Li4AgCl5 (space group R3m), +2% strain applied along the [1-100] axis | PET-MAD-S 1.6 (machine-learned potential) | strain energy per atom: 0.486 meV/atom | uniaxial stress σ (positive in tension): 0.389 GPa
ZrSi2C3 (space group Imm2), (100) in-plane biaxial strain of -2.4% | r2SCAN-L | strain energy per atom: 21.07 meV/atom | mean in-plane stress σ∥ (positive = tensile): -11.64 GPa
Ca2AgO6I (space group R3), +1.5% strain applied along the [1-100] axis | GGA-PBEsol | strain energy per atom: 0.953 meV/atom | uniaxial stress σ (positive in tension): 1.433 GPa
Al2Se5 (space group C2/m), -2% uniaxial strain along [010] | DFT-LDA | strain energy per atom: 2.906 meV/atom | uniaxial stress σ (positive in tension): -1.988 GPa
YLuV2Se8 (space group I-4), +0.75% biaxial strain in the (001) plane | r2SCAN meta-GGA | strain energy per atom: 0.837 meV/atom | mean in-plane stress σ∥ (positive = tensile): 0.722 GPa
Mg4SnSe2Te3 (space group R3m), -1% biaxial strain in the (0001) plane | PET-OMat-S (machine-learned potential) | strain energy per atom: 1.464 meV/atom | mean in-plane stress σ∥ (positive = tensile): -0.952 GPa
MgAs2 (space group I4122), applied [110]–[001] shear of +3.6% | GGA-PBEsol | strain energy per atom: 2.149 meV/atom | shearing stress: 0.811 GPa
lithium oxide (space group Fm-3m), +1.5% strain applied along the [001] axis | r2SCAN meta-GGA | strain energy per atom: 1.189 meV/atom | uniaxial stress σ (positive in tension): 3.182 GPa
In2Al2P3As (space group R3m), -1.5% biaxial strain in the (0001) plane | GFN1-xTB (tight binding) | strain energy per atom: 4.023 meV/atom | mean in-plane stress σ∥ (positive = tensile): -1.818 GPa
MnFe2 (space group Cmcm), -2.4% biaxial strain in the (100) plane | PET-OMat-S (machine-learned potential) | strain energy per atom: 19.53 meV/atom | mean in-plane stress σ∥ (positive = tensile): -13.54 GPa
PdPt2Sb2 (space group R-3m), +2% [1-100] uniaxial strain, lateral dimensions fixed | PET-OMat-S (machine-learned potential) | strain energy per atom: 3.502 meV/atom | uniaxial stress σ (positive in tension): 2.663 GPa
ordered In0.25Ga0.75P0.25Sb0.5As0.25 (space group Pmm2), -3% strain applied along the [001] axis | SevenNet-l3i5 (machine-learned potential) | strain energy per atom: 3.803 meV/atom | uniaxial stress σ (positive in tension): -1.455 GPa
zinc-blende SiGe (space group F-43m), +2.4% biaxial strain in the (110) plane, other dimensions held | GGA-PBEsol | strain energy per atom: 14.42 meV/atom | mean in-plane stress σ∥ (positive = tensile): 4.401 GPa
CaC2N2Se2 (space group C2/c), +1.2% strain applied along the [010] axis | r2SCAN+D3(BJ) | strain energy per atom: 0.322 meV/atom | uniaxial stress σ (positive in tension): 0.473 GPa
NiO2 (space group P63mc), +1.5% biaxial strain in the (0001) plane, other dimensions held | vdW-DF-cx (remark: doubtful: it relaxed to a cell whose proportions differ from the given one's by over 8%) | strain energy per atom: 6.189 meV/atom | mean in-plane stress σ∥ (positive = tensile): 6.495 GPa
cubic manganese hexafluorozirconate, (001) in-plane biaxial strain of -0.5% | PET-OMat-S (machine-learned potential) | strain energy per atom: 0.503 meV/atom | mean in-plane stress σ∥ (positive = tensile): -0.911 GPa
epsilon-tantalum nitride (space group P-62m), (0001) in-plane biaxial strain of +1.6% | PET-OMat-S (machine-learned potential) | strain energy per atom: 11.60 meV/atom | mean in-plane stress σ∥ (positive = tensile): 9.801 GPa
silicon (space group Ia-3), +2.4% [111] uniaxial strain, lateral dimensions fixed | vdW-DF3-opt1 | strain energy per atom: 5.544 meV/atom | uniaxial stress σ (positive in tension): 4.000 GPa
β-lithium antimonide, (001) in-plane biaxial strain of +2% | SevenNet-0 (machine-learned potential) | strain energy per atom: 1.212 meV/atom | mean in-plane stress σ∥ (positive = tensile): 0.549 GPa
ordered Sn0.25Si0.75 (space group Pmmn), -1.5% strain applied along the [010] axis | GGA-PBEsol | strain energy per atom: 2.073 meV/atom | uniaxial stress σ (positive in tension): -1.886 GPa
KCaBr3 (space group Cmcm), -2.25% biaxial strain in the (001) plane | PET-OMat-S (machine-learned potential) | strain energy per atom: 3.611 meV/atom | mean in-plane stress σ∥ (positive = tensile): -0.786 GPa
Ca2InSbO6 (space group C2/m), (100) in-plane biaxial strain of -1.6% | optPBE-vdW | strain energy per atom: 6.120 meV/atom | mean in-plane stress σ∥ (positive = tensile): -4.524 GPa
Cu5In (space group C2/m), +3% biaxial strain in the (001) plane, other dimensions held | GGA-PBEsol (remark: doubtful: two programs disagree under PBEsol) | strain energy per atom: 21.02 meV/atom
SnTiO3 (space group P21/m), -2.4% biaxial strain in the (010) plane | r2SCAN+rVV10 | strain energy per atom: 4.577 meV/atom | mean in-plane stress σ∥ (positive = tensile): -2.330 GPa